Calculated properties

compound, case, theory, remark, result
Si(100)-(2×1)-H phase with all dimers doubly occupied as H–Si–Si–H, "band of the antisymmetric Si-O stretch of O bonded to C and Si (mixed with the O-C stretch of CH3 bonded to O; one mode per cell) at the reacting site after the step Si-H* + Si(nPr)(OMe)3 → Si-Si(nPr)(OMe)2* + MeOH, cell area 1.2 nm²", r²SCAN+rVV10, the product may have lower forms, mean length of the stretching bonds 1.647 Å; Cartesian force constant between the bond's two atoms (along the bond) 23.3 eV/Å²; share of the named motion in the band 58 %
OH-terminated α-cristobalite SiO2(101) with 4.9 single Si-OH groups per nm², "band of the C-H stretch of CH bonded to two O (one mode per cell) at the reacting site after the step O-HfCl3* + HCOOH → O-HfCl2(O2CH)* + HCl (earlier: HfCl4 binds at O-H and loses Cl as HCl), cell area 1.6 nm²", PBEsol, another conformer than in r2SCAN+rVV10; the product may have lower forms, mean length of the stretching bonds 1.108 Å
amorphous Si3N4 surface carrying 4.3 × 10¹⁴ NH2/cm² and 4.3 × 10¹⁴ NH/cm², "band of the antisymmetric Si-N stretch of N bonded to Hf and three Si (the lower in wavenumber of 2 such; one mode per cell) at the reacting site after the step N-H* + HfCl4 → N-HfCl3* + HCl, cell area 1.2 nm²", rev-vdW-DF2, "one small patch, and a learned potential made the glass; the product may have lower forms", mean length of the stretching bonds 1.796 Å
a-InGaZnO4 surface at a coverage of 6.9 OH/nm², "band of the Hf-Cl stretch of Cl bonded to Hf (mixed with the motion of the slab's own bonds; one mode per cell) at the reacting site before the step O-HfCl3* + H2O → O-HfCl2(OH)* + HCl (earlier: HfCl4 binds at O-H and loses Cl as HCl), cell area 1.2 nm²", rev-vdW-DF2, "one small patch, and a learned potential made the glass; other bonds also changed, which the equation doesn't show", mean length of the stretching bonds 2.329 Å
clean (110) surface of molybdenum, "band of the Si-H stretch of SiH bonded to four Mo (one mode per cell) at the reacting site before the step SiH2* → SiH* + H* (earlier: SiH4 dissociates at its bond to H, then the fragment gives H to the face), cell area 1.1 nm²", r²SCAN+rVV10, -, mean length of the stretching bonds 1.487 Å; Cartesian force constant between the bond's two atoms (along the bond) 16.6 eV/Å²
"fluorinated monoclinic HfO2(-111), with 18.3 F per nm²", "band of the Hf-F stretch of F bonded to two Hf (mixed with the skeletal bend at Hf bonded to four F and three O; skeletal bend at Hf bonded to three F and four O; the lower in wavenumber of 2 such; 3 modes per cell), 1.3 nm² cell", r²SCAN+rVV10, -, mean length of the stretching bonds 2.298 Å; Cartesian force constant between the bond's two atoms (along the bond) 0.6 eV/Å²
Ge(100)-(2×1)-H phase with all dimers doubly occupied as H–Ge–Ge–H, "band of the antisymmetric Hf-N stretch of N bonded to two C and Hf (mixed with the rock of CH3 bonded to N; symmetric N-C stretch of CH3 bonded to N; 2 modes per cell) at the reacting site after the step Ge-H* + Hf(NMe2)4 → Ge-Hf(NMe2)3* + HNMe2, cell area 1.3 nm²", r²SCAN+rVV10, the product may have lower forms, mean length of the stretching bonds 2.003 Å; Cartesian force constant between the bond's two atoms (along the bond) 20.5 eV/Å²; share of the named motion in the band 47 %
hydroxylated α-Al2O3(0001) surface with 15.3 bridging OH groups per nm², "band of the Al-O stretch of OH bonded to two Al and Mo (mixed with the bend of OH bonded to two Al and Mo; antisymmetric Mo-O stretch of O bonded to two Al and Mo; one mode per cell) at the reacting site before the step O-H* + (O)2MoF4* → (O)3MoF3* + HF (earlier: MoF6 binds at O-H and loses F as HF, then the grafted group loses F as HF to another O-H), cell area 1.4 nm²", r²SCAN+rVV10, -, mean length of the stretching bonds 1.836 Å; Cartesian force constant between the bond's two atoms (along the bond) 9.4 eV/Å²